DFT (PBEsol) predicts that Ni3Te2 in No. 11 (-0.5% biaxial strain in the (001) plane) has a distance from nickel to the furthest atom in its first coordination sphere of 2.691 Å and a strain along the (001) plane normal of 0.423 %.
DFT (PBEsol) predicts that Ti8CN3 in No. 21 (+3% biaxial strain in the (001) plane) has a calculated Eg of 0.0 eV.
DFT (PBE) gives Nb2Cu in No. 123 an electronic density of states near the Fermi level (within about 0.2 eV) of 0.732 states/eV per atom and an average Fermi velocity of 4.277 10⁵ m/s.
GFN1-xTB (tight binding) gives Ge2Si in C2/m (-0.5% biaxial strain in the (001) plane) (remark: without LO-TO splitting) a highest optical phonon frequency at Γ of 392 cm^-1.